## monoclinic HfO2, vacancy–H defect pair (V_O–H_i), charge -1, at a 4-fold site of O, C1 symmetry
r2SCAN meta-GGA results
minimum H-Hf bond distance at the defect site: 1.968 Å
total magnetic moment (spin contribution): 0 Bohr magnetons